Simulation summary

1. bond-breaking step that turns adsorbed CH3NH into adsorbed CH2NH plus hydrogen adatom on Al/Ru-terminated RuAl(110): harmonic transition-state theory on r2SCAN+rVV10//rev-vdW-DF2 (remark: the same calculation in rev-vdW-DF2 missed its lab check on barriers; the slab's lower magnetic state isn't used) decadic logarithm of the forward rate coefficient in s⁻¹ at 200 °C 9.0, decadic logarithm of the forward rate coefficient in s⁻¹ at 300 °C 9.6, decadic logarithm of the forward rate coefficient in s⁻¹ at 400 °C 10.1, common logarithm of the rate constant of the back reaction in s⁻¹ per site, at 300 °C and unit coverages 3.5